{"compound": "amorphous SiO2 with 4.1 OH/nm²", "system": "band of the Si-O stretch of OH bonded to Si (mixed with the motion of the slab's own bonds; the lower in wavenumber of 2 such; 4 modes per cell) at the reacting site before the step O-H* + O-Ru(C5H5)* → (O)2Ru* + CpH (earlier: RuCp2 binds at O-H and loses Cp as CpH), supercell cross-section 1.5 nm²", "method": "rev-vdW-DF2", "remark": "one small patch, and a learned potential made the glass", "mean length of the stretching bonds [Å]": 1.637}